the reaction Si2Cl6* → SiCl2SiCl3* + Cl* on Ni/Si-terminated NiSi(111) precovered with 1.7 CH2CHCH2 per nm², 1.16 nm² cell by harmonic transition-state theory on RPBE//rev-vdW-DF2 (remark: may be too fast, as any rise to the separated fragments isn't counted; the reactant is unbound in this method, so this means little) → log10 k_fwd (s⁻¹) at 200 °C 0.9, log10 k_fwd (s⁻¹) at 300 °C 3.0, log10 k_fwd (s⁻¹) at 400 °C 4.4
non-crystalline In–Ga–Zn oxide with [In]:[Ga]:[Zn] = 2:1:2, Zn atom (bonded to 4 O at 1.89 to 2.09 Å), sample 6, generated by quenching, no defect introduced by r2SCAN with semicore states (remark: such values missed their lab check; a learned potential made the glass) → zinc-67 quadrupolar coupling C_Q 21.7 MHz
one In adatom on Si(111):F (one F on each surface Si) by transition-state theory on PBEsol with r2SCAN+rVV10's prefactor (remark: the same calculation in r2SCAN+rVV10 missed its lab check on barriers; an idealized termination) → rate constant k_hop(25 °C) per path, easiest direction 1e+10 s⁻¹, rate constant k_hop(100 °C) per path, easiest direction 2.7e+10 s⁻¹
zirconium silicate (ZrSiO4) (I41/amd), Ru_Zr defect by HSE06 (remark: less sure for a partly filled d or f shell; the host's gap may be too narrow) → (-/2-) thermodynamic transition level above the valence band edge 4.40 eV, (-/2-) thermodynamic transition level below the conduction band edge 2.06 eV
palladium silicide (Pd2Si) (P-62m), yttrium diffusion by exchange with a vacancy, occupying the Pd lattice site, associated with a missing Pd atom by RPBE on r2SCAN geometries (remark: the same calculation in r2SCAN missed its lab check) → extrinsic diffusion activation energy (fixed vacancy concentration) 0.86 eV
Rh(hfac)(CO)2 adsorbed on Rh(111) precovered with 7.6 O per nm², 1.57 nm² cell, hfac: hexafluoroacetylacetonate by optB88-vdW//rev-vdW-DF2 (remark: the same calculation in rev-vdW-DF2 missed its lab check on clean surfaces; the layer rearranges into a higher form than its reference, and a lower one may exist; the layer has a lower arrangement that the search missed; the search may have missed a lower arrangement of the layer) → energy of adsorption (negative = exothermic) -2.07 eV, change in adsorption energy relative to the clean surface (positive = weaker binding) 1.34 eV
amorphous Ga-Zn mixed oxide with a molar Ga-to-Zn ratio of 5:1, Ga atom (neighbours O at 1.84, 1.89 and 1.90 Å; H at 1.53 Å; nearest metal Zn at 2.83 Å; 1.53 Å from the defect) at an O vacancy holding one H (charge +1; as H on metal; the missing O was bonded to 3 Ga; nearest metals Ga at 1.7 Å, Ga at 2.7 Å, Ga at 2.8 Å, Ga at 3.1 Å and Ga at 3.4 Å) by LAK ΔSCF on r2SCAN geometries (remark: not checked against measurements; a learned potential made the glass; without the cell's charged background, about 0.2 eV higher per unit of positive charge) → core-electron binding energy shift ΔCEBE of Ga 2p from the Ga mean in the defect-free film -0.12 eV
Ge vacancy defect near the (001) Ge/HfO2 interface, 3.2 Å from interface 1 into the Ge, upper (001) Ge face in contact with HfO2, 4×Ge bonds at the site, EF at Ge valence-band top, chemical potential from Ge by HSE06 (remark: one site in one model; includes a wider rearrangement of the stack; not checked against measurements) → defect formation energy E_f for q = 0 1.38 eV
Si3N4 on Si(111), N atom (bonded to 1 H at 1.04 Å and 3 Si at 1.79 to 1.90 Å; 5.2 Å from the defect's centre; 1.6 Å into the amorphous Si3N4 from the interface) at an N vacancy (charge +1; 1.2 Å into the amorphous Si3N4 from the interface) in a stack by HSE06 ΔSCF (remark: atoms' shifts narrowly missed their lab check; one small model of the interface; atoms move off their sites) → N 1s BE shift vs. the same atom without the defect 2.04 eV
InP (F-43m), interstitial Li at the P core of the Lomer edge dislocation, Burgers vector 1/2⟨110⟩, line along ⟨110⟩, glide plane (001), core structure: 5/7 ring, one defect per 16.7 Å of line by r2SCAN (remark: this method missed its lab check in Si; may be much too strong, as the cell's other dislocations add to the shear; only the best place tried, as it's hardly bound or is repelled; includes the potential of a charged line, which depends on the cell; the crystal between the cell's cores is strongly sheared) → defect–dislocation interaction energy at defect charge q = +1, with attraction counted as positive -0.02 eV
initially clean α-Al2O3(1-102) surface after adsorption of 8.2 HBr molecules per nm², removal of one surface atom as H2O(g), 1.22 nm² slab cell by HSE06//r2SCAN+rVV10 (remark: not checked against measurements; a rebuilt layer, which a real surface needn't reach; an upper bound) → lowest removal energy found among the sites, with any ligands supplied by the surface 1.71 eV
clean MgO(100), surface Mg atom (bonded to 5 O, and to N of the adsorbate; 0.2 Å above the adsorbate-free surface's top heavy atom; one of 3 alike) beside intact adsorbed Sn(NMe2)4, surface coverage 0.71 nm⁻² by r2SCAN+rVV10 → smallest bond length d(Mg–O) 2.07 Å, maximum bond distance r_max(Mg–O) 2.26 Å, Mg–N bond length to the adsorbate 2.27 Å
reaction of HCl with Cd(OH)(H2O)2–TeH (model compound for CdTe) that cleaves the Cd–Te linkage in aqueous solution, 3 extra explicit H2O, [preassociated etchant] = 1 M, via initial coordination of the entering group to the metal by ωB97M-V/SMD//B3LYP-D4 (remark: this method missed its lab check; the change with temperature is unreliable; the metal has fewer neighbors than in many solids, so may react far more easily than its film; the metal may hold too few waters; ωB97M-V's barriers on metals are below measured ones) → Gibbs free energy barrier at 80 °C (largest rise from the reactants or any preceding minimum) 57.0 kJ/mol, log10 of the per-bond transition state theory rate in s⁻¹ at 80 °C with 1 M preformed etchant complex 4.4
a bilayer of HfSSe (Se-Hf-S from the bottom) on HfS2 in AbC BcA stacking, sites lettered from the bottom, anions in capitals, strained to a common lattice by HSE06 on r2SCAN+rVV10 geometries (remark: not checked against measurements) → theoretical energy band gap 1.32 eV
Si2N2O (amorphous, surface groups per nm²: 1.7 NH2, 3.4 OH, 3.4 NH), etch step (*N)(*O)2SiF + HF(g) → (*N)(*O)SiF2 + *OH (HF breaking the Si-O back bond, with a neighbouring group of the surface as the proton's relay), Si with F at 1.59 Å, O at 1.62 and 1.62 Å and N at 1.70 Å in the initial state, 1.62 Å bond ruptured, 1.18 nm² per cell by r2SCAN+rVV10 (remark: its edge-sharing tetrahedra may be unusually reactive; one patch of a glass that a learned potential made; one site of one small amorphous model; the surface is metastable, as it has a lower form) → vibrational zero-point correction to the product energy with respect to the infinitely separated reactants 0.09 eV
β-Ga2O3 (C2/m), Zr on Ga's site next to a vacancy of Ga, in its lowest form at each charge by r2SCAN (remark: not checked against measurements) → relaxation volume in charge state 0 4.6 Å3
Al7BN8 (Cm), Ti_i defect, alloy with an ordered atomic arrangement by r2SCAN → Ti–N nearest-neighbour bond length for charge +4 1.79 Å, Ti–B nearest-neighbour bond length for charge 0 1.90 Å, Ti–B nearest-neighbour bond length for charge -1 1.87 Å, Ti–B nearest-neighbour bond length for charge -2 1.86 Å
titanium disilicide (TiSi2) (Cmcm), Au_Si defect, lowest-energy inequivalent site, rich limits bounded by the elemental phases or spontaneous vacancy formation, competing compounds not considered by RPBE on r2SCAN geometries (remark: not checked against measurements) → dissolution energy of Au from bulk Au (Ti-rich) -0.51 eV, dissolution energy of Au from bulk Au (Si-rich) 0.18 eV
clean Ge(100)-p(2×2) surface with asymmetric dimers, N atom (in C2H6N; bonded to 2 C, and to Ge of the surface) of the adsorbed product of the step Hf(NMe2)3* → Hf(NMe2)2* + NMe2* (earlier: Hf(NMe2)4 dissociates at its bond to NMe2), surface coverage 0.78 nm⁻² by HSE06 ΔSCF on r2SCAN+rVV10 geometries (remark: not checked against measurements; the product may have lower forms) → N 1s binding energy shift relative to N bonded to 2 C and one Hf in gas-phase TDMAH -0.31 eV
monoclinic ZrO2 (P21/c), Pd on Zr's site, net spin 0 μB at charge 0 and 1 μB at charge -1 by DD-r2SCAN (remark: such values missed their lab check) → full width at half maximum of the emission band at 0 K for electron capture at charge 0 0.63 eV
N diffusion along the Σ19 (116)[1-10] symmetric tilt grain boundary in bcc Mo by RPBE (remark: the same calculation in r2SCAN missed its lab check) → total activation energy for diffusion along [1-10] 0.75 eV, total activation energy for diffusion along [33-1] 2.28 eV, activation energy in the easiest direction minus the bulk value 0.06 eV, activation energy in the easiest direction minus the bulk value, plus the segregation energy -1.82 eV
amorphous In-Ga-Zn oxide (In:Ga:Zn = 1:4:1), O atom (bonded to 2 Ga and 1 Zn at 1.79 to 1.96 Å), defect-free, quenched sample 7 by r2SCAN with semicore states (remark: such values missed their lab check; a learned potential made the glass) → ¹⁷O quadrupole coupling C_Q (eQV_zz/h) 5.15 MHz
hydroxyl-terminated wurtzite ZnO(0001) with bridging OH at a surface density of 5.6 nm⁻², surface Zn atom (bonded to 3 O, and to O of the adsorbate; 1.3 Å below the adsorbate-free surface's top heavy atom) beside the adsorbed product of the step O-SnMe3* + H2O → O-SnMe2(OH)* + CH4 (earlier: SnMe4 binds at O-H and loses Me as CH4), surface coverage 0.92 nm⁻² by r2SCAN+rVV10 (remark: the slab has an unscreened polarization field; the product may have lower forms) → smallest bond length d(Zn–O) 1.95 Å, maximum bond distance r_max(Zn–O) 1.97 Å, Zn–O bond length to the adsorbate 2.03 Å
V diffusion along the Σ7 (21-30)[0001] symmetric tilt grain boundary in hcp Ru by PBEsol (remark: the same calculation in r2SCAN missed its lab check) → relative stability of substitutional V (energy above the lowest-energy V state there) 0.00 eV, energy of the V–vacancy pair on the Ru lattice sites above the V ground-state configuration there 1.28 eV, energy of the V interstitial/interstitialcy relative to the lowest-energy V configuration there 1.28 eV